When a Re interstitial defect in Si (charge 0, spin 1/2, about D2 symmetry, nucleus: Re with 10 Si at 2.45 to 2.73 Å, part of the defect and with the most spin) is calculated with PBEsol on HSE06 geometries (remark: not a gapped ground state in this method; sensitive to the k-mesh), the Voronoi spin population of the atom is 0.165 electrons.